Calculated properties

Q: What does harmonic transition-state theory on RPBE//rev-vdW-DF2 give for the reaction Hf(NH3)I* → Hf(NH3)* + I* on Hf/N-terminated HfN(100) (remark: a lower minimum than the products' lies just after the saddle)?
A: The base-10 logarithm of the per-site reverse rate constant in s⁻¹ at 300 °C and unit coverages is 12.7.

Task: estimate the r²SCAN+rVV10 on rescaled r²SCAN geometries result for a N<sub>i</sub> center in AlCTa<sub>2</sub> in P6<sub>3</sub>/mmc, hexagonal (ground-state configuration, N adjacent to 3 Al and 2 Ta, N<sub>2</sub> gas as the N reservoir) (remark: not checked against measurements).
Answer: solution energy E<sub>sol</sub> excluding zero-point energy -1.74 eV and zero-point-corrected dissolution energy (zero-point term from r²SCAN) -1.71 eV

Q: What does ωB97M-V/SMD//B3LYP-D4 with 12 explicit outer waters plus a DLPNO-CCSD(T) correction found without them give for the aqueous equilibrium [Sb(OH)6]⁻ + H3PO4 ⇌ [Sb(H2PO4)(OH)5]⁻ + H2O (ligand, in any protonation state: phosphate) (remark: not checked against measurements, and ωB97M-V/SMD's mean absolute error on binding constants is 2.5 log units)?
A: The log K<sub>eq</sub> at 25 °C is 2.0.

Q: What does transition-state theory on PBEsol with r²SCAN+rVV10's prefactor give for an isolated In adatom at the A step of stepped Zn(0001) (square microfacet) (remark: the same calculation in r2SCAN+rVV10 missed its lab check on barriers; the prefactor is assumed, and may be tenfold off)?
A: The push-out rate per path for descending the step at 25 °C is 4.6e+09 s⁻¹, the push-out rate per path for descending the step at 100 °C is 1.4e+10 s⁻¹ and the push-out rate per path for descending the step at 250 °C is 5.1e+10 s⁻¹.

Q: What does DFT-HSE06 give for a P<sub>i</sub> center in zinc blende GaP (spin-polarized, total moment 0 μB at charge state +1 and 1 μB at charge state 0, not the lowest-energy structure but a metastable one at charge state 0) (remark: such energies were too low in their lab check)?
A: The vertical PL energy, conduction band electron captured by the defect at q = +1 is 0.31 eV, the vertical optical ionization energy, electron to the conduction band, initial charge state 0 is 1.20 eV, the E<sub>em</sub> for hole capture at q = 0 (vertical, if radiative) is 1.06 eV and the vertical photoionization energy for hole emission from charge state +1 is 1.95 eV.

Q: What does r²SCAN+rVV10 give for SiMe4 adsorbed on bare hexagonal La2O3(0001) (coverage 0.83 per nm², intact)?
A: The shortest H-La bond length between adsorbate and surface is 2.88 Å.

Task: estimate the r²SCAN+rVV10//rev-vdW-DF2 result for NH-precovered Ru(0001) (7.9 NH per nm²) with adsorbed RuOF<sub>4</sub> (simulation cell of 1.02 nm² in the surface plane) (remark: the same calculation in rev-vdW-DF2 missed its lab check on clean surfaces; the layer rearranges into a higher form than its reference, and a lower one may exist).
Answer: surface binding energy of the adsorbate, E<sub>b</sub> (negative if bound) -5.22 eV and change in E<sub>ads</sub> with respect to the pristine surface (positive = less strongly bound) 0.19 eV

Task: estimate the LAK on r²SCAN geometries result for an In atom (bonded to 5 O; 3.96 Å from the defect) at an O vacancy holding one H (charge +1; as H on metal; the missing O was bonded to 4 In; nearest metals In at 1.9 Å, In at 2.4 Å, In at 2.4 Å, In at 2.8 Å and Zn at 3.5 Å) in amorphous In-Zn mixed oxide with a molar In-to-Zn ratio of 2:1 (remark: such values missed their lab check, which had only other elements; a learned potential made the glass).
Answer: ¹¹⁵In quadrupolar coupling constant C_Q 419 MHz

Task: estimate the harmonic transition-state theory on optB88-vdW//rev-vdW-DF2 result for the reaction Ni(CH2CHCH2)(Cp)* → Ni(CH2CHCH)(Cp)* + H* on Al/Ni-terminated NiAl(110) precovered with 22.4 Ni per nm² (simulation cell of 0.94 nm² in the surface plane) (remark: the same calculation in rev-vdW-DF2 missed its lab check on clean surfaces' barriers; the surface itself rearranges; the layer rearranges into a higher form than its reference, and a lower one may exist; only an estimate, as no saddle converged; may be too fast, as any rise to the separated fragments isn't counted).
Answer: log10 of the reactive sticking coefficient at 300 °C 0.0

Q: What does PBE0-D3(BJ)/SMD//B3LYP-D4 with no outer waters give for the aqueous conversion of [Hf(HPO4)(OH)(H2O)4]⁺ (pentagonal bipyramidal, singlet, ligand bound by 2 phosphoryl O, protonated at phosphoryl O) to [Hf(HPO4)(OH)(H2O)5]⁺ (dodecahedral, singlet, ligand bound by 2 phosphoryl O, protonated at phosphoryl O) (balanced by liquid water; ligand, in any protonation state: phosphate) (remark: not checked against measurements)?
A: The standard ΔG at 25 °C is 20.8 kJ mol⁻¹.

Q: What does DFT-HSE06 give for the (Ta<sub>Zr</sub> + Ga<sub>Zr</sub>) complex in m-O<sub>2</sub>Zr (charge +1, spin 1/2, about C1 symmetry, nucleus: Zr with 7 O at 2.04 to 2.27 Å, 2.27 Å from the atom with the most spin) (remark: a lower, rearranged state exists; the isotropic part lacks core polarization)?
A: The ⁹¹Zr anisotropic hyperfine coupling constant b (A∥ = a + 2b) is 0.62 MHz.

Q: What does DFT-r2SCAN give for a V_N–H complex near the HfO<sub>2</sub>/GaN(0001) interface (interface 1 (HfO<sub>2</sub> on Ga-polar GaN(0001)), 1.5 Å into the GaN) (remark: one site in one model; the defect moves or rebonds away from this site; includes a wider rearrangement of the stack; the passivant doesn't stay bonded at the defect; its depth differs with its charge; not checked against measurements)?
A: The dissociation energy for release of a free H atom, defect charge q = +3 in both initial and final states is 2.01 eV, the dissociation energy for release of a free H atom, defect charge q = +2 in both initial and final states is 2.49 eV, the H binding energy E<sub>b</sub> (free-atom reference, E<sub>F</sub> at the GaN VBM, positive = bound) is 4.37 eV and the H binding energy E<sub>b</sub> (free-atom reference, positive if bound, E<sub>F</sub> at GaN midgap) is 2.98 eV.

Task: estimate the r²SCAN+rVV10 result for the band of the bend of OH bonded to Si (the 2nd highest in wavenumber of 4 such; one mode per cell) at the reacting site after the step O-H* + Hf(NMe2)4 → O-Hf(NMe2)3* + HNMe2 on 4H-SiC(0001) slab with one OH adsorbed on every first-layer Si atom (lateral cell size 1.0 nm²) (remark: not checked against measurements; an idealized termination; the product may have lower forms).
Answer: infrared intensity I<sub>⊥</sub> (per cell, field perpendicular to the surface plane) 41 km/mol

Q: What does DFT-r2SCAN give for an O atom (neighbours Ga at 1.89 Å (which has 3 O), Ga at 1.98 Å (5 O), Ga at 2.06 Å (5 O); 3.02 Å from the defect) at an O vacancy (charge 0; the missing O was bonded to 3 Ga and 1 Zn; nearest metals Ga at 1.4 Å, Ga at 1.8 Å, Zn at 2.6 Å, Ga at 2.8 Å and Ga at 3.5 Å) in amorphous Ga-Zn mixed oxide with a molar Ga-to-Zn ratio of 5:1 (remark: such values missed their lab check; a learned potential made the glass; includes a lasting rearrangement of the glass; the sign means little, as η is near 1)?
A: The ¹⁷O NMR quadrupolar coupling parameter C_Q is 3.92 MHz and the η (EFG) is 1.

Q: What does r²SCAN on r²SCAN+rVV10 geometries give for an N atom (in C4H13N2Si; bonded to 2 C and Si; accepting an H bond from O) of the adsorbed product of the step O-H* + SiH(NMe2)3 → O-SiH(NMe2)2* + HNMe2 on hydroxylated wurtzite ZnO(10-10) (OH_t 3.0 nm⁻², OH_br 3.0 nm⁻², H<sub>2</sub>O 3.0 nm⁻²) (coverage 0.75 × 10¹⁴ cm⁻²) (remark: the product may have lower forms)?
A: The initial-state Bader charge of N (no core hole) is -1.49 e, the final-state partial charge on N from Bader analysis, including the charge of the core hole is -1.31 e and the gain in QTAIM electron population of the adsorbate due to the core hole (exaggerates the charge transfer) is 0.15.

Task: estimate the PBEsol ΔSCF on r²SCAN+rVV10 geometries result for a B atom (in BCl2; bonded to 2 Cl, and to 3 W of the surface) of the adsorbed product of the step BCl3 → BCl2* + Cl* on bare W(110) (coverage 0.88 per nm²) (remark: not checked against measurements; the product may have lower forms).
Answer: shift in B 1s core ionisation energy (binding energy plus adsorbate-free surface work function) relative to boron attached to 3 Cl in BCl<sub>3</sub> gas -5.01 eV